Calculated properties

According to DFT-PBE, zirconium on the niobium site (Zr<sub>Nb</sub>) in TiNbAlC (P-3m1) (12.5% Zr-doped) has a density of states within about 0.4 eV of the Fermi energy of 0.361 states/eV per atom.
At the DFT-PBE level, a neutral Pt-on-In antisite in LiPtIn2 (Fm-3m) (32-atom cell) shows a density of states within about 0.4 eV of the Fermi energy of 0.294 states/eV per atom.
At the DFT (LDA) level, a nanosheet of ZrTiSe<sub>4</sub> shows a density of states within about 0.4 eV of the Fermi energy of 0.207 states/eV per atom.
At the vdW-DF-cx level, a neutral vacancy on the silicon sublattice (V<sub>Si</sub>) (next to 1 Ge and 3 Sn) in Si<sub>4</sub>Ge<sub>3</sub>Sn (P3m1) (32-atom supercell) shows a density of states within about 0.4 eV of the Fermi energy of 0.170 states/eV per atom.
According to optB86b-vdW, arsenic on the sulfur site (As<sub>S</sub>) (next to 3 Ta) in TaMoS<sub>4</sub> (P-6m2) (1 out of 16) has a density of states within about 0.4 eV of the Fermi energy of 0.366 states/eV per atom.
According to DFT-r2SCAN, a neutral vacancy on the silicon sublattice (V<sub>Si</sub>) (site 2 of 2) in 6R-CaSi<sub>2</sub> (24-atom supercell) has a density of states within about 0.4 eV of the Fermi energy of 0.229 states/eV per atom.
At the AM05 level, SeS<sub>3</sub> (Im-3m) shows a density of states within about 0.4 eV of the Fermi energy of 0.474 states/eV per atom.
At the DFT-PBEsol level, CoNiSi<sub>4</sub> (P4/mmm) shows a density of states within about 0.4 eV of the Fermi energy of 0.194 states/eV per atom.
According to PBE+D3(BJ), iodine on the sulfur site (I<sub>S</sub>) in MoTaS<sub>2</sub>Se<sub>2</sub> (P-6m2) (1 out of 8) has a density of states within about 0.4 eV of the Fermi energy of 0.278 states/eV per atom.
At the DFT-PBEsol level, a neutral nitrogen interstitial (N<sub>i</sub>) in TaVN (P4/nmm) (24-atom supercell) shows a density of states within about 0.4 eV of the Fermi energy of 0.438 states/eV per atom.
According to PBE+D3(BJ), selenium on the tellurium site (Se<sub>Te</sub>) (site 4 of 5) in Y<sub>2</sub>Te<sub>5</sub> (P2<sub>1</sub>/m) (1 out of 20) has a density of states within about 0.4 eV of the Fermi energy of 0.217 states/eV per atom.
At the DFT-r2SCAN level, phosphorus on the carbon site (P<sub>C</sub>) in antiperovskite MgCNi<sub>3</sub> (1 out of 8) shows a density of states within about 0.4 eV of the Fermi energy of 0.551 states/eV per atom.
At the WC level, bismuth on the vanadium site (Bi<sub>V</sub>) in VO<sub>2</sub>(R) (doped with 25% bismuth and biaxially strained by +2.4% in the (001) plane) shows a density of states within about 0.4 eV of the Fermi energy of 0.439 states/eV per atom, a spin polarization around the Fermi energy of 78.96 %, a cell spin magnetic moment of 2.011 μB and a highest spin magnetic moment among all atomic sites of 0.848 μB.
At the DFT-PBEsol level, CuInSSe (P3m1) shows a density of states within about 0.4 eV of the Fermi energy of 0.192 states/eV per atom.
According to DFT-PBEsol, cobalt on the nickel site (Co<sub>Ni</sub>) in NiIrGe (P4/nmm) (25% Co-doped) (remark: doubtful: the average over energy may be far from the value at the Fermi level itself, and can even change the other way) has a density of states within about 0.4 eV of the Fermi energy of 0.827 states/eV per atom.
At the DFT-PBE level, a neutral Hf-on-Os antisite in HfOs (R-3m) (under +2% of biaxial strain in the (111) plane, 32-atom cell) shows a density of states within about 0.4 eV of the Fermi energy of 0.369 states/eV per atom.
At the DFT-PBE level, gallium on the mercury site (Ga<sub>Hg</sub>) in Mg<sub>5</sub>Hg<sub>3</sub> (P6<sub>3</sub>/mcm) (1 out of 12) (remark: doubtful) shows a density of states within about 0.4 eV of the Fermi energy of 0.308 states/eV per atom.
According to r2SCAN+rVV10, WVO4 (P-6m2) has a density of states within about 0.4 eV of the Fermi energy of 0.177 states/eV per atom, a spin polarization around the Fermi energy of -45.44 % and a highest spin magnetic moment among all atomic sites of 0.758 μB.
At the PBE+D3 level, Pb<sub>3</sub>C<sub>2</sub>Ge (P3m1) shows a density of states within about 0.4 eV of the Fermi energy of 0.255 states/eV per atom.
According to DFT-PBEsol, Nb<sub>3</sub>WC<sub>4</sub> (Pm-3m) has a density of states within about 0.4 eV of the Fermi energy of 0.396 states/eV per atom.
At the DFT-PBEsol level, tin on the zirconium site (Sn<sub>Zr</sub>) in ZrWN<sub>2</sub> (P-6m2) (25% Sn-doped) shows a density of states within about 0.4 eV of the Fermi energy of 0.401 states/eV per atom.
According to DFT-PBE, Hf<sub>4</sub>CN (Cmmm) has a density of states within about 0.4 eV of the Fermi energy of 0.483 states/eV per atom.
At the WC level, a neutral vacancy on the iridium sublattice (V<sub>Ir</sub>) in IrCu<sub>2</sub>Al<sub>3</sub> (Cmmm) (24-atom supercell) shows a density of states within about 0.4 eV of the Fermi energy of 0.244 states/eV per atom.
According to DFT-r2SCAN, a neutral vacancy on the titanium sublattice (V<sub>Ti</sub>) (site 1 of 3) in Ti<sub>5</sub>Al<sub>2</sub>C<sub>3</sub> MAX phase (40-atom supercell) has a density of states within about 0.4 eV of the Fermi energy of 0.360 states/eV per atom.
According to DFT-PBE, B2 TiCo (Pm-3m) (remark: doubtful) has a density of states within about 0.4 eV of the Fermi energy of 1.308 states/eV per atom, an unscreened plasma energy averaged over polarisation directions of 5.817 eV and a product of resistivity and electron mean free path, averaged over directions of 5.241 10⁻¹⁶ Ω m².
At the r2SCAN+rVV10 level, lead on the titanium site (Pb<sub>Ti</sub>) in NaTiO<sub>2</sub> (R3m) (1 out of 7) shows a density of states within about 0.4 eV of the Fermi energy of 0.333 states/eV per atom.
According to r2SCAN+SOC, Ru<sub>3</sub>IrO<sub>8</sub> (R-3) (remark: doubtful: the average over energy may be far from the value at the Fermi level itself, and can even change the other way) has a density of states within about 0.4 eV of the Fermi energy of 0.473 states/eV per atom.
At the DFT-PBEsol level, a neutral Ta vacancy (site 1 of 2) in HfTiTa2Si8 (Pm) (24-atom cell) shows a density of states within about 0.4 eV of the Fermi energy of 0.260 states/eV per atom.
At the DFT-PBE level, GeSiCSn (P3m1) shows a density of states within about 0.4 eV of the Fermi energy of 0.079 states/eV per atom.
According to DFT-r2SCAN, MoReS<sub>2</sub>Te<sub>2</sub> (Imm2) has a density of states within about 0.4 eV of the Fermi energy of 0.383 states/eV per atom.
At the DFT (LDA) level, TiMo<sub>3</sub>CN<sub>3</sub> (P3m1) shows a density of states within about 0.4 eV of the Fermi energy of 0.450 states/eV per atom.
According to DFT-PBEsol, a neutral vacancy on the tin sublattice (V<sub>Sn</sub>) in Hf<sub>2</sub>CSn MAX phase (P6<sub>3</sub>/mmc) (32-atom supercell) has a density of states within about 0.4 eV of the Fermi energy of 0.419 states/eV per atom.